Computed values

| Formula | System | Functional | Remark | IIR per cell (E ⊥ surface) [km/mol] |
|---|---|---|---|---|
| dimerized Ge(100)-(2×1) slab with one Ge–OH and one Ge–H bond per dimer (all Ge–OH on the same side of the row) | band of the rock of CH3 bonded to C (mixed with the rock of CH3 bonded to N; C-C stretch of CH3 bonded to C; the higher in wavenumber of 2 such; 4 modes per cell) at the reacting site after the step O-H* + Hf(NEtMe)4 → O-Hf(NEtMe)3* + HNEtMe, 1.3 nm² surface cell | PBEsol | not checked against measurements; the product may have lower forms | 6.2 |
| α-cristobalite SiO₂(101) surface with 4.9 single silanol groups per nm² | band of the Si-O stretch of OH bonded to Hf and Si (mixed with the bend of OH bonded to Si; motion of the slab's own bonds; 2 modes per cell) at the reacting site after the step O-HfCl3* + H2 → O-HfHCl2* + HCl (earlier: HfCl4 binds at O-H and loses Cl as HCl), 1.6 nm² surface cell | r2SCAN+rVV10 | not checked against measurements; the product may have lower forms; less sure, as it couples to atoms that were held | 13 |